formula; system; method; remark; infrared intensity (per cell, field normal to the surface) [km/mol]
α-quartz SiO2(0001) with 9.7 geminal silanols per nm²; band of the antisymmetric deformation of CH3 bonded to Si (6 modes per cell) at the reacting site after the step O-H* + SiMe3(NMe2) → O-SiMe3* + HNMe2, 1.4 nm² cell; GGA-PBEsol; "not checked against measurements; the product may have lower forms"; 8.9